Calculated properties

| Compound | Space group | Case | Method | E<sub>vac</sub> − E<sub>F</sub> [eV] |
|---|---|---|---|---|
| W2N3 | - | sheet | BEEF-vdW | 7.24 |
| Hf3Zn2In | P4/mmm | (101) surface, 11.7 Å film | mBEEF | 4.04 |
| ScAu<sub>4</sub> | I4/m | (0 0 1)-oriented surface, slab thickness = 6.0 Å | r2SCAN+SOC | 4.29 |
| CaZnIn<sub>4</sub> | - | thin (110)-oriented layer, with a thickness of about 13 Å, orientation given in the ordered crystal's own axes | LDA | 3.50 |
| YMn4Si2 | Cmmm | (110) surface, 14.7 Å film | PBEsol | 5.02 |
| Sc<sub>3</sub>Cu<sub>3</sub>SiGe<sub>2</sub> | P-62m | (10-10)-oriented surface, slab thickness = 22.2 Å | HSE06 | 3.06 |
| RhCo<sub>3</sub>Ni<sub>2</sub> | P3m1 | (11-20)-oriented surface, slab thickness = 7.6 Å | PBEsol | 4.55 |
| La2PtAl6Si4 | R-3m | (10-11) surface, 7.2 Å film | HSE06 | 3.66 |